- gas-phase reaction GeMe3(SiH3) → GeMe2(SiH3) + Me: a collision-limit estimate on r2SCAN-D4//PBE0-D3(BJ) (remark: not checked against measurements) log10 of an upper bound on the high-pressure rate constant in s⁻¹ (200 °C) -13.8, log10 of an upper bound on the high-pressure rate constant in s⁻¹ (300 °C) -8.1, log10 of an upper bound on the high-pressure rate constant in s⁻¹ (400 °C) -4.1
- B1 MgO, substitutional carbon on the oxygen site (CO): HSE06 emission width at 300 K (hole capture at charge -1) 0.73 eV
- aqueous cleavage of the Si-O bond of SiH(OSiH3)2-OSiH3 (a cluster model of hydrogen silsesquioxane) by acid hydrolysis with H3O⁺, 3 further explicit waters, etchant at 1 mol/L, an alternative to the lowest path found, associative path: PBE0-D3(BJ)/SMD//B3LYP-D4 (remark: this method missed its lab check; probably too high, as the hydronium must stay beside the bond) Gibbs energy barrier at 25 °C (largest rise from the reactants or any minimum reached first) 92.1 kJ/mol
- gas-phase DEA reaction OsI4 + e⁻ → OsI3 + I⁻: r2SCAN-D4//ωB97X-D3(BJ) (remark: not checked against measurements) thermochemical threshold energy at 0 K -0.70 eV
- ZnO [P6_3mc, #186], (0001) I2 intrinsic stacking fault, under 2% tensile biaxial strain in the plane: PBEsol on r2SCAN geometries (remark: not checked against measurements) fault energy 82.4 mJ/m²
- gas-phase reaction SnI4 + NH3 → SnI3(NH2) + HI: transition-state theory on PBE0-D3(BJ)//ωB97M-V (remark: not checked against measurements; the saddle lies below the separated products; the barrier from the reactants' complex may be much higher) log10 of the rate per molecule in s⁻¹ under 100 Pa of the co-reactant (200 °C) -5.2, log10 of the rate per molecule in s⁻¹ under 100 Pa of the co-reactant (300 °C) -3.7, log10 of the rate per molecule in s⁻¹ under 100 Pa of the co-reactant (400 °C) -2.6
- Ru(0001) (clean surface), N atom (in C6H14N; bonded to 2 C, and to Ru of the surface) of the adsorbed product of the step SiH3(NiPr2) → SiH3* + NiPr2*, coverage 0.99 per nm²: r2SCAN ΔSCF on r2SCAN+rVV10 geometries (remark: its lab check passed, but had no case like this; the product may have lower forms) core-level N 1s binding energy (from the Fermi level, calibrated to one measured line) 397.15 eV
- amorphous oxide of In and Ga in the atomic ratio 2:1, O atom (bonded to 1 In and 2 Ga; to 2 In and 2 Ga without the defect; 3.82 Å from the defect) at interstitial H (charge -1; as a hydroxyl; nearest metals In at 2.4 Å, In at 2.6 Å, In at 2.7 Å, In at 2.8 Å and Ga at 3.1 Å): r²SCAN (remark: such values missed their lab check; a learned potential made the glass; metals trap two of the electrons, and in HSE06 such forms are almost never as stable as charge +1) quadrupole coupling C_Q of ¹⁷O 4.91 MHz, field-gradient asymmetry η 0.48
- PtAl [P2_13, #198], freestanding [100]-oriented nanowire, 0.48 nm in diameter,, 6 atoms per repeat, as Al3Pt3, 300 K, current along the wire: r²SCAN (remark: not checked against measurements; partly reconstructed from the ideal cut) ballistic conductance (Fermi level shifted by -0.2 eV) 2.95 G₀, ballistic conductance (Fermi level shifted by -0.1 eV) 3.00 G₀, ballistic conductance (Fermi level shifted by +0.1 eV) 3.17 G₀, ballistic conductance (Fermi level shifted by +0.2 eV) 3.93 G₀
- clean Si(001)-2×1, strained by −3.0% in its plane, reaction AsH3(g) → AsH2* + H* (dissociative adsorption) at the two atoms of one dimer (bare Si and bare Si), 2.22 nm² cell: r2SCAN+rVV10 As-Si distance at the transition state (a bond that the reaction forms) 2.40 Å, H-Si distance at the transition state (a bond that the reaction forms) 2.11 Å, As-H distance at the transition state (a bond that the reaction breaks) 1.65 Å, lower bound on the transition state's imaginary frequency 866 cm-1
- reaction MoCl4* + Si* → MoCl3* + SiCl* on Si-terminated hexagonal MoSi2(10-11): rev-vdW-DF2 (remark: this method puts whole depositions too far uphill; the surface itself rearranges) reaction energy (each species adsorbed separately) -0.85 eV
- amorphous indium gallium zinc oxide with an atomic ratio of In:Ga:Zn = 4:1:1, O atom (bonded to 2 In and 2 Zn; 2.93 Å from the defect) at an O vacancy holding one H (charge +1; as H on metal; the missing O was bonded to 3 In and 1 Zn; nearest metals In at 2.0 Å, In at 2.2 Å, Zn at 2.3 Å, In at 2.4 Å and Zn at 3.2 Å): HSE06 on r2SCAN geometries (remark: such values missed their lab check; a learned potential made the glass; the sign means little, as η is near 1) quadrupole coupling C_Q of ¹⁷O 2.59 MHz